Crystal  Space group  Case  Theory  Result
Tb12P3Se10  R3  wavelength: 555, thickness: 200  r2SCAN, from the optical spectrum  plasma frequency of the Drude term 3.26 eV
monoclinic LaIrB  P2₁/c, No. 14  -  PBEsol  density ρ 10.14 g/cm3; E_hull (compound itself excluded from the hull) 23 meV/atom; electronic DOS g(EF) 0.29 per eV per atom
trigonal In₂GaAlSiTe₄  P-3m1, No. 164  -  r2SCAN+rVV10  E_f -0.36 eV per atom
triclinic ZnAl₃GeN₅  P1, No. 1  -  r2SCAN, of the electrons alone, at long wavelengths  birefringence 0.007; index of refraction 2.177
monoclinic Zr₃NbO₃NS₄  P2₁, No. 4  -  r²SCAN  E_f -2.34 eV per atom
rhombohedral AlTi₃Si₃O₁₂N  R3, No. 146  -  r²SCAN  high-frequency dielectric constant ε∞ 4.15; lowest zone-center optical phonon frequency 171 cm-1; highest Γ-point phonon frequency including LO–TO splitting 1070 cm-1
tetragonal Sr₂TiTaO₆  I4/m, No. 87  -  r2SCAN+D3  V/N 12.4 Å³/atom
YCo2Si2  I4/mmm  spin-orbit: if heavy  r²SCAN  r2SCAN resistivity of a square wire of width 8 nm at 300 K, including any spin-orbit correction 17.4 uOhm cm